Simulation summary

r2SCAN meta-GGA gives the phosphorus–magnesium complex (P_Si–Mg_Si) in α-quartz SiO2 [P3221] (N↑ − N↓ equivalent to 0 μB at q = +1 and 1 μB at q = 0, higher-lying local minimum at q = 0) (remark: it has rearranged away from the named sites; the spin is unsure; one vibration describes it poorly; one charge would lose its carrier to a band; such values missed their lab check) an effective phonon energy (charge +1, along the +1/0 configuration coordinate) of 49 meV, a Huang Rhys factor (charge 0, from the geometry of charge +1) of 210, an effective phonon energy (charge 0, along the +1/0 configuration coordinate) of 24 meV and an emission width at 0 K (electron capture at charge +1) of 0.99 eV.